First-principles data

r2SCAN+rVV10 run on a free-standing (111) film of 5 cation layers cut from polar orthorhombic (Pca21) ZrO2, polar axis c, with 1 × (3 O replaced by 2 N) on each face per 46 Å² cell (remark: not checked against measurements) finished: mean N–cation bond distance, N with 4 cation neighbors, film interior = 2.17 angstrom, mean Bader charge on N with 4 cation neighbors, film interior = -1.67 e
r2SCAN ΔSCF on r2SCAN+rVV10 geometries run on amorphous SiO2 with 4.1 OH per nm², C atom (in C4H11OSi; bonded to 3 H and Si; one of 2 alike) of the adsorbed product of the step O-H* + SiMe3(OEt) → O-SiMe2(OEt)* + CH4, coverage 0.69 per nm² (remark: not checked against measurements; one small patch, and a learned potential made the glass; the surface is metastable, as it has a lower form; the product may have lower forms) finished: core-level C 1s binding-energy shift (relative to C bonded to 3 H and Si in gaseous SiMe3(OEt)) = 0.08 eV
LAK on r2SCAN geometries run on a-InGaZnO (In:Ga:Zn = 2:1:1), In atom (neighbours O at 2.07, 2.14, 2.16 and 2.20 Å; H at 1.80 Å; nearest metal Ga at 3.03 Å; 1.8 Å from the defect) at an O vacancy holding two H (charge 0; as two H on metals; the missing O was bonded to 3 In; nearest metals In at 1.9 Å, In at 2.1 Å, In at 2.3 Å, In at 3.1 Å and Ga at 3.4 Å) (remark: such values missed their lab check, which had only other elements; a learned potential made the glass) finished: QCC C_Q for In-115 = -246 MHz, asymmetry parameter η of the electric field gradient tensor = 0.66
r2SCAN meta-GGA run on Ga₂O₃ with an amorphous structure, O atom (neighbours Ga at 1.85 Å (which has 5 O), Ga at 1.87 Å (4 O), Ga at 1.95 Å (5 O); 2.57 Å from the defect) at an O vacancy holding one H (charge -1; as H on metal; the missing O was bonded to 3 Ga; nearest metals Ga at 1.7 Å, Ga at 1.7 Å, Ga at 2.0 Å, Ga at 3.3 Å and Ga at 3.3 Å) (remark: such values missed their lab check; a learned potential made the glass; metals trap two of the electrons) finished: nuclear quadrupole coupling constant C_Q of ¹⁷O = 4.75 MHz, asymmetry parameter η of the electric field gradient tensor = 0.58
LAK on r2SCAN geometries run on amorphous oxide of Ga and Zn in the atomic ratio 5:1, O atom (bonded to 3 Ga; 2.80 Å from the defect) at an O vacancy with one H 2.1 Å away (charge -1; as H on metal; the missing O was bonded to 3 Ga; the metals nearest to the vacant site are Ga at 1.5 Å, Ga at 1.7 Å, Ga at 2.5 Å, Ga at 3.5 Å and Zn at 3.5 Å) (remark: such values missed their lab check; a learned potential made the glass; metals trap two of the electrons) finished: nuclear quadrupole coupling constant C_Q of ¹⁷O = 3.88 MHz
PBE0-D3(BJ)//ωB97X-D3(BJ) (ωB97X-V for some structures) run on NiCl₂ + N₂H₄ → Ni(NH₂)₂Cl₂ (gas phase, oxidative addition) (remark: the same calculation in ωB97M-V missed its lab check on transition metals' reaction enthalpies; spin-contaminated; a species has a lower, rearranged form; the path may end in a higher isomer of the product) finished: enthalpy change of the reaction at 298 K = 32.9 kJ mol⁻¹
HSE06 on r2SCAN geometries run on amorphous In-Ga-Zn oxide (In:Ga:Zn = 1:3:6), O atom (bonded to 1 Ga and 3 Zn; 2.86 Å from the defect) at an O vacancy holding one H (charge -1; as H on metal; the missing O was bonded to 4 Zn; nearest metals Zn at 1.6 Å, Zn at 1.8 Å, Zn at 1.8 Å, Zn at 2.3 Å and Zn at 3.1 Å) (remark: such values missed their lab check; a learned potential made the glass; metals trap two of the electrons, and in HSE06 such forms are almost never as stable as charge +1) finished: nuclear quadrupole coupling constant C_Q of ¹⁷O = 2.67 MHz
r2SCAN+rVV10 run on free-standing (101) slab of polar orthorhombic (Pca21) HfO₂ with 5 cation layers, polar axis [001], no adsorbates (remark: this method missed its lab check; it may have no barrier to the lower form; only metastable) finished: interlayer relaxation between cation layers 1 and 2 relative to the bulk (numbered from the positive polar surface) = 1.1 %, interlayer relaxation between cation layers 2 and 3 relative to the bulk (numbered from the positive polar surface) = -6.4 %, interlayer relaxation between cation layers 3 and 4 relative to the bulk (numbered from the positive polar surface) = -0.3 %, interlayer relaxation between cation layers 4 and 5 relative to the bulk (numbered from the positive polar surface) = -6.6 %
r2SCAN-D4/SMD//B3LYP-D4 run on aqueous cleavage of the Si-Si bond of Si(OH)3-SiH2PH2 (a cluster model of phosphorus-doped silicon) by F⁻, 1 M etchant, 3 more waters treated explicitly, associative channel (remark: this method missed its lab check; the change with temperature is unreliable) finished: log10 of the pseudo-first-order Eyring rate constant per bond in s⁻¹ at 80 °C and 1 mol/L etchant = 4.7
rev-vdW-DF2 run on the reaction MoF5* + SiH3* → MoF4* + SiH3F* on Mo/Si-terminated tetragonal MoSi2(110) (remark: a lower path, on which other bonds change too, may exist) finished: Mo–F distance in the transition state, breaking bond = 2.07 angstrom, dTS(F-Si), forming bond = 2.14 angstrom, TS imaginary mode frequency with a frozen slab (absolute value) = 133 cm-1, net charge on the adsorbate at the saddle point (Bader partitioning) = -1.39 e, zero-point energy correction to the forward activation energy = 0.02 eV
G0W0@ωB97X-D3(BJ)//ωB97X-D3(BJ) run on gaseous CFCl2I, name: dichlorofluoroiodomethane finished: negative of the energy of occupied level 1 relative to vacuum, counted from the highest, degenerate levels grouped = 10.4 eV, negative of the energy of occupied level 2 relative to vacuum, counted from the highest, degenerate levels grouped = 12.0 eV, negative of the energy of occupied level 3 relative to vacuum, counted from the highest, degenerate levels grouped = 12.6 eV, negative of the energy of occupied level 4 relative to vacuum, counted from the highest, degenerate levels grouped = 13.2 eV, negative of the energy of occupied level 5 relative to vacuum, counted from the highest, degenerate levels grouped = 14.4 eV, negative of the energy of occupied level 6 relative to vacuum, counted from the highest, degenerate levels grouped = 14.8 eV
rev-vdW-DF2 run on Ir(C₂H₄)₂(acac) on Ir(211) with 7.7 NH nm⁻² preadsorbed, 1.82 nm² cell, acac: acetylacetonate (remark: this method missed its lab check on clean surfaces; it may split as it lands; it binds differently on the clean surface) finished: adsorption energy penalty vs. the clean surface (positive = weaker binding) = 1.74 eV
HSE06 hybrid DFT run on V_O in amorphous In-Sn-Zn-O (In:Sn:Zn = 3:1:2 at. ratio) (remark: a learned potential made the glass; probably too shallow; leaves out levels buried in the valence band; some of its traps are shallow in r2SCAN, and may ionise in a larger cell) finished: standard deviation over sites of the occupied Kohn-Sham defect level, charge 0 = 0.41 eV
GGA-PBEsol run on hydroxyl-terminated α-Al₂O₃(0001) (15.3 μ-OH/nm²), band of the O-H stretch of weakly hydrogen-bonded OH bonded to two Al (the higher in wavenumber of 2 such; one mode per cell) at the reacting site before the step O-SiMe3* + AlMe3 → O-AlMe2* + SiMe4 (earlier: SiMe3(NMe2) binds at O-H and loses NMe2 as HNMe2), 1.4 nm² per periodic cell finished: mean bond length ⟨r⟩ of the stretching bonds = 0.967 angstrom
optB88-vdW//rev-vdW-DF2 run on the reaction Rh(acac)(cod)* → Rh(CH3C(O)CHC(CH2)O)(cod)* + H* on Rh(211), acac: acetylacetonate, cod: 1,5-cyclooctadiene (remark: this method puts whole depositions too far uphill) finished: reaction energy with each species adsorbed separately = -0.46 eV
r2SCAN on HSE06 geometries run on aluminum nitride (AlN), Al vacancy paired with Y at the Al position, charge -2, spin 1/2, about Cs symmetry, nucleus: Al with 5 N at 1.86 to 2.23 Å, 1.86 Å from the atom with the most spin (remark: the isotropic part lacks core polarization) finished: ²⁷Al Fermi contact coupling A_iso = -32.1 MHz, b(²⁷Al) = (A∥ − A_iso)/2 = 0.55 MHz
r2SCAN meta-GGA run on intergranular diffusion of Co in fcc Cu along the (321)[-111] symmetric tilt CSL boundary (Σ7) (remark: this method missed its lab check) finished: migration energy of the Co–vacancy pair on Cu sites along [-111] = 0.75 eV, migration energy of the Co–vacancy pair on Cu sites along [1-45] = 0.75 eV, cobalt interstitial or interstitialcy migration barrier in the [-111] direction = 0.92 eV, cobalt interstitial or interstitialcy migration barrier in the [1-45] direction = 0.92 eV
PBEsol on rescaled r2SCAN geometries run on tetragonal Ti₂CN (space group I4₁/amd, #141), O trapped at a vacancy of Ti, O adjacent to 5 Ti, host C shifted off the regular sites, incl. vacancy formation, μ_O from O₂(g), μ_Ti from pure Ti (remark: not checked against measurements) finished: solution energy without ZPE correction = 2.11 eV, solution energy E_sol with r²SCAN ZPE = 2.13 eV
r2SCAN+rVV10 run on regular C-O bond near the SiO₂/4H-SiC(1-100) interface, 0.4 Å into the amorphous SiO2 from interface 1, total charge 0, reaction: C-O + H2 → C-H + H-O (remark: one path at one site in one model; may include a change elsewhere in the stack; not checked against measurements) finished: energy change from the isolated neutral site and gaseous H₂ to the initial state = 0.19 eV, apparent activation energy relative to the separated neutral site and gas-phase H₂ = 2.58 eV, formation energy of the final state from the neutral site and gas-phase H₂ = -1.36 eV
scalar-relativistic Hartree-Fock run on Re + Os system (two neutral atoms in free space), lowest-energy state found, zero impact parameter, as a function of c.m. collision energy (remark: not checked against measurements; lacks spin-orbit coupling, which matters here) finished: distance of closest approach r0 at E = 10 eV = 1.706 angstrom, distance of closest approach r0 at E = 30 eV = 1.458 angstrom, distance of closest approach r0 at E = 100 eV = 1.214 angstrom
PBEsol ΔSCF on HSE06 geometries run on amorphous Al₂O₃/amorphous InGaZnO₄ heterostructure, O atom (bonded to 3 Al at 1.81 to 1.88 Å; 4.8 Å into the amorphous Al2O3 from the interface) in a stack (remark: atoms' shifts narrowly missed their lab check; one small model of the interface) finished: O 1s chemical shift from the average binding energy in the bulk-like region of the amorphous Al₂O₃ = -0.45 eV, initial-state (IS) term of the O 1s core-level shift (CLS) with the mean line inside the amorphous Al₂O₃ taken as zero = -0.39 eV, electronic relaxation contribution to the O 1s BE shift from the average over interior oxygen atoms of the amorphous Al₂O₃ = -0.06 eV
LAK on r2SCAN geometries run on a-InGaZnO (In:Ga:Zn = 4:1:1), Zn atom (bonded to 4 O at 1.90 to 2.05 Å), defect-free, melt-quenched sample 6 (remark: such values missed their lab check; a learned potential made the glass) finished: ⁶⁷Zn quadrupole coupling constant (C_Q) = -14.8 MHz
rev-vdW-DF2 on r2SCAN+rVV10 geometries run on amorphous-phase HfSiO₄, reaction Si-O + HCl → Si-Cl + H-O of one molecule with one Si-O bond, minimum encountered when sampling such bonds (remark: the same calculation in r2SCAN+rVV10 missed its lab check on reaction energies; a learned potential made the glass; the search is unsure in glasses with a metal; the attacked bond doesn't fully break) finished: reaction energy relative to the gas-phase molecule and the pristine glass (negative = exothermic) = -0.48 eV
r2SCAN meta-GGA run on O vacancy near the amorphous ZrO₂/amorphous Al₂O₃ interface, 5.4 Å into the amorphous ZrO2 from interface 1, total charge 0, reaction: the O vacancy + H2 → 2 H on its cations (remark: one path at one site in one model; the H2 is bound to the site; a doubtful saddle; no saddle lies above both ends; more than one step, with one saddle converged; not checked against measurements) finished: backward barrier = 1.61 eV
transition-state theory with Eckart tunneling on r2SCAN-D4//ωB97X-D3(BJ) run on the gas-phase protolysis SiH(N(CH3)2)3 + PH3 → CH3N(CH3)SiH(PH2)N(CH3)CH3 + HN(CH3)2 (remark: the same calculation in ωB97M-V missed its lab check on rates) finished: log10(k∞/cm³ molecule⁻¹ s⁻¹) at 100 °C = -33.3, log10(k∞/cm³ molecule⁻¹ s⁻¹) at 200 °C = -29.2, log10(k∞/cm³ molecule⁻¹ s⁻¹) at 300 °C = -26.4, log10(k∞/cm³ molecule⁻¹ s⁻¹) at 400 °C = -24.5
HSE06 hybrid DFT run on hexagonal La₂O₃, Ge at the La position, spin-polarized, total moment 0 μB at charge state -1 and 1 μB at charge state -2 (remark: one charge is never the lowest (negative U); one vibration describes it poorly; from an extrapolated curve; such barriers missed their lab check, and real ones can be far lower) finished: ΔEb for electron capture, q = -1 (classical, from potential energy curves along the configuration coordinate) = 0.43 eV, Eb (Marcus), electron capture, q = -1 = 0.29 eV
HSE06 on r2SCAN geometries run on a-InGaZnO (In:Ga:Zn = 2:1:3), O atom (bonded to 2 In and 1 Ga; 2.94 Å from the defect) at an O vacancy (charge +2; the missing O was bonded to 1 In and 3 Zn; nearest metals Zn at 1.9 Å, Zn at 2.1 Å, In at 2.5 Å, Zn at 2.6 Å and Zn at 3.1 Å) (remark: such values missed their lab check; a learned potential made the glass) finished: nuclear quadrupole coupling constant C_Q of ¹⁷O = 5.61 MHz
r2SCAN meta-GGA run on fluorite CaF₂, O at the F position, charge -1, Td symmetry, local vibrational mode: the only one, 3-fold degenerate finished: Δω_harm (¹⁶O → ¹⁸O at the defect O) = -16.9 cm-1
HSE06 hybrid DFT run on rhombohedral perovskite LaAlO₃, La vacancy paired with F at the O position, ground-state configuration in each charge state (remark: rough, as the host's stress is far from linear; the supercell may bias an open shell's anisotropy; not checked against measurements) finished: rate of change of the formation energy with equibiaxial tensile strain in (001), charge -1, Fermi level at the top of the valence band = 33 meV/%, lowest slope of formation energy vs. tensile strain among defect orientations, uniaxial stress along [100], charge -1, Fermi level at the valence band maximum = -25 meV/%, formation energy change per unit tensile strain under [100] uniaxial stress, highest value over orientations, q = -1, EF at the valence band maximum = 48 meV/%
RPBE on r2SCAN geometries run on hexagonal vanadium aluminum carbide (V₂AlC) (space group P6₃/mmc, #194), Ta interstitial (remark: not checked against measurements; it pushes an atom of V off its site) finished: heat of solution of Ta from bulk tantalum = 3.96 eV
GGA-PBEsol run on Er/Ta co-substituted anatase TiO₂ with 1 Er and 1 Ta on the Ti sublattice per 16 f.u., stress-free P1 cell, most stable atomic arrangement found, axes from the ideal anatase lattice (a ≤ b), evaluated for a single domain at 0 K with strain clamped (remark: the same calculation in r2SCAN+rVV10 missed its lab check; the cell is polar, so this may be a frozen ferroelectric's response) finished: large-signal εr (E ∥ b, ±1 MV/cm) = 69.1, change in b-axis polarization from 0 to 1 MV/cm, for the stiffer sign of the field = 5.98 μC/cm², ESD at 1 MV/cm along b (stiffer bias polarity) = 2.94 J/cm³, P_ind along b at 1 MV/cm (softer field polarity) = 6.07 μC/cm², dielectric energy density at 1 MV/cm applied in the more easily polarised sense of the b axis = 2.99 J/cm³
TASK on r2SCAN+rVV10 geometries run on a shorted capacitor of wurtzite AlN (0001) between Pt(111) electrodes, 8 cation planes thick, fcc Pt strained to fit the film, abrupt single-domain model, with 1/3 N removed and 1/3 O added for each outermost cation at its top interface (remark: not checked against measurements; an electrode reconstructed; such voltages were far off in lab checks, mostly with the wrong sign) finished: internal bias voltage at zero displacement field (top minus bottom electron barrier height) = -0.52 V